Calculated properties

Compound; Functional; Result
atomic oxygen on a Ru monolayer on Ag/Ru(0001); PET-MAD (a learned potential); "energy of adsorption of oxygen at 1/4 ML surface coverage -3.88 eV; differential O chemisorption energy (1/4 → 1/2 ML) -3.74 eV; adsorption energy E_ads of the O added between 1/2 and 1 ML -2.87 eV; surface-normal vibrational wavenumber of O at 1/4 ML 503 cm^-1"
oxygen on Rh(111) at -3.5% strain; the mean of r2SCAN and BEEF-vdW; "energy of adsorption of oxygen at 1/4 ML surface coverage -1.87 eV; differential O chemisorption energy (1/4 → 1/2 ML) -1.36 eV; adsorption energy E_ads of the O added between 1/2 and 1 ML 0.0328 eV; work-function change Δφ at 1/4 monolayer 0.73 eV; surface-normal vibrational wavenumber of O at 1/4 ML 515 cm^-1; energy to exchange the top two layers with adsorbed oxygen 0.00 eV per atom"
oxygen on a monolayer of V on Rh on Ir(111) at +1% strain; PET-MAD (a learned potential); "energy of adsorption of oxygen at 1/4 ML surface coverage -6.57 eV; differential O chemisorption energy (1/4 → 1/2 ML) -6.22 eV; adsorption energy E_ads of the O added between 1/2 and 1 ML -5.35 eV; surface-normal vibrational wavenumber of O at 1/4 ML 512 cm^-1"
oxygen adsorbed on a single atomic layer of rhenium on ruthenium (0001) subjected to -2% strain; BEEF-vdW (VASP, free layers: 2, layers: 6); "energy of adsorption of oxygen at 1/4 ML surface coverage -3.17 eV; differential O chemisorption energy (1/4 → 1/2 ML) -3.01 eV; work-function change Δφ at 1/4 monolayer 0.17 eV; surface-normal vibrational wavenumber of O at 1/4 ML 551 cm^-1"
oxygen on Re_ML/Pt(111); PET-MAD (a learned potential); "energy of adsorption of oxygen at 1/4 ML surface coverage -4.67 eV; differential O chemisorption energy (1/4 → 1/2 ML) -4.41 eV; adsorption energy E_ads of the O added between 1/2 and 1 ML -3.80 eV; surface-normal vibrational wavenumber of O at 1/4 ML 498 cm^-1"
O/Nb(110) at +1.5% strain; the mean of r2SCAN and BEEF-vdW; "energy of adsorption of oxygen at 1/4 ML surface coverage -4.90 eV; differential O chemisorption energy (1/4 → 1/2 ML) -4.64 eV; adsorption energy E_ads of the O added between 1/2 and 1 ML -3.95 eV; work-function change Δφ at 1/4 monolayer -0.10 eV; surface-normal vibrational wavenumber of O at 1/4 ML 461 cm^-1; energy to exchange the top two layers with adsorbed oxygen 0.00 eV per atom"
chemisorbed O on 1 ML of Pd on Mo-covered V(110) strained by +2%; PET-MAD (a learned potential); "energy of adsorption of oxygen at 1/4 ML surface coverage -1.63 eV; differential O chemisorption energy (1/4 → 1/2 ML) -0.723 eV; adsorption energy E_ads of the O added between 1/2 and 1 ML 0.329 eV; surface-normal vibrational wavenumber of O at 1/4 ML 464 cm^-1"
+5.5% strained Pb/Pb/Y(0001) slab with adsorbed O atoms; PET-MAD (a learned potential, free layers: 4, layers: 7); "energy of adsorption of oxygen at 1/4 ML surface coverage -2.57 eV; differential O chemisorption energy (1/4 → 1/2 ML) -2.04 eV; adsorption energy E_ads of the O added between 1/2 and 1 ML -2.32 eV; surface-normal vibrational wavenumber of O at 1/4 ML 205 cm^-1"